{"compound": "Si at the Σ3 (112)[1-10] symmetric tilt grain boundary of bcc W", "system": "solute coverage of one atom per 0.74 nm²", "method": "DFT-PBEsol", "remark": "the same calculation in r2SCAN missed its lab check", "E_seg,min (from a bulk W substitutional site, negative if bound) [eV]": -0.34}